PdRuOs4 in Cmme, orthorhombic
functional: DFT (PBE)
formation energy: 0.59 eV per atom

fluorite-type Al2Cu, -0.5% biaxial strain in the (111) plane
functional: DFT (PBEsol)
lattice constant a: 5.718 Å
density: 4.175 g/cm³
mean distance to the nearest neighbour: 2.473 Å
shortest distance from Cu to its first shell of neighbours: 2.473 Å
longest distance from Cu to its first shell of neighbours: 2.484 Å
strain normal to the (111) plane: 0.369 %
measured: unstrained Al2Cu (khatyrkite, I4/mcm): density = 4.42 g/cm³ (calculated from X-ray cell, natural crystal with minor Zn)

Ba6SiN2Te in P-6m2, hexagonal
functional: MACE-MPA-0 (machine-learned potential)
remark: without LO-TO splitting
highest zone-center phonon: 342 cm⁻¹

YMn2O4 in C2/c, monoclinic, +2% biaxial strain in the (001) plane
functional: PW91
remark: not the ground state
largest spin moment on one atom: 4.579 μB